Computed values

At the r2SCAN+rVV10 level, CsBiMnSe3 (space group Cmcm) shows a largest local spin moment inside an integration sphere of 4.22 μ_B.

At the r2SCAN+U level, barium copper molybdenum oxide (Ba₂CuMoO₆) (space group #5) shows a largest local spin moment inside an integration sphere of 0.67 μ_B and a total energy of the lowest non-AM ordering minus that of the lowest AM ordering of -0.7 meV per magnetic atom.

At the r2SCAN+rVV10 level, manganese iron telluride (MnFeTe₂) (space group #115) shows a largest local spin moment inside an integration sphere of 3.98 μ_B.

At the r2SCAN+U level, Cu₂FeO₆Sb (space group #1) shows a largest local spin moment inside an integration sphere of 3.96 μ_B.

According to r2SCAN, VAuGa intermetallic (space group #12) has a largest local spin moment inside an integration sphere of 1.83 μ_B.

At the r2SCAN+U+rVV10 level, manganese scandium indium bromide (MnScInBr₆) (space group #149) shows a largest local spin moment inside an integration sphere of 4.55 μ_B.

According to r2SCAN, orthorhombic dicobalt phosphide has a largest local spin moment inside an integration sphere of 1.23 μ_B and a total energy of the lowest non-AM ordering minus that of the lowest AM ordering of -0.6 meV per magnetic atom.

According to r2SCAN, Sc₂MgBi intermetallic (space group #123) has a largest local spin moment inside an integration sphere of 0.46 μ_B.

At the r2SCAN+rVV10 level, MnNbTe2 (space group Cmce) shows a largest local spin moment inside an integration sphere of 3.46 μ_B and a total energy of the lowest non-AM ordering minus that of the lowest AM ordering of -155 meV per magnetic atom.

According to r2SCAN+U+rVV10, F₈Ge₂V (space group #2) has a largest local spin moment inside an integration sphere of 0.77 μ_B.

According to r2SCAN+rVV10, sodium yttrium plutonium selenide (Na₃Y₂PuSe₆) (space group #12) has a largest local spin moment inside an integration sphere of 4.81 μ_B.

According to r2SCAN+U, titanite-type MnO₅Si₂ has a largest local spin moment inside an integration sphere of 4.19 μ_B.